DFT results

AgInGeTe4 (I-4); PET-OMat-S (machine-learned potential); bulk modulus K 21 GPa
ScGaAlN3 (P3m1); PET-OMat-S (machine-learned potential); bulk modulus K 213 GPa
half-Heusler ZrRuTe; DFT (PBEsol); bulk modulus K 155 GPa
In3GaP3Sb (Cm); DFT (PBEsol); bulk modulus K 61 GPa
MgPb3Sn2Te6 (C2/m); PET-OMAD-S (machine-learned potential); bulk modulus K 44 GPa
CdZn3TeSSe2 (Amm2); DFT-LDA; bulk modulus K 62 GPa
La3Zn2Ga (P4/mmm); HSE06 hybrid DFT; bulk modulus K 48 GPa
Ta3InB (Pm-3m); PET-MAD-S 1.6 (machine-learned potential); bulk modulus K 190 GPa
In3PAs2 (Cmc2_1); GFN1-xTB (tight binding); bulk modulus K 58 GPa
SrTaNO2 (I4cm); DFT (PBEsol); bulk modulus K 154 GPa
CdPSeS2 (C2/m); rVV10; bulk modulus K 28 GPa
Mg2Y (P6/mmm); DFT (PBEsol); bulk modulus K 41 GPa
BaPtSb2 (P2/m); DFT (PBEsol); bulk modulus K 52 GPa
ordered InSb0.75P0.25 (Cm); DFT (PBEsol); bulk modulus K 46 GPa
Zr3RhPd2Al3 (P-62m); DFT (PBEsol); bulk modulus K 151 GPa
magnesium nitride (P6_3/mmc); r2SCAN meta-GGA; bulk modulus K 119 GPa